Simulation summary

When an O vacancy with added H and F near the interface of nitrided SiO2 on the polar faces of 4H-SiC (0.9 Å into the amorphous SiO2 from interface 1, the Si face, (0001), of 4H-SiC against nitrided SiO2) is calculated with HSE06 (remark: one site in one model; this method missed its lab check), the A_iso(C-13) at the site of maximum spin density, q = +1 is 92.0 MHz.